V5Pd [P4/mmm, No. 123], ε_biax = -0.8% in the (001) plane / CHGNet 0.3.0 (machine-learned potential) / E_strained − E_unstrained: 0.684 meV/atom / mean in-plane normal stress in the tension-positive convention: -1.027 GPa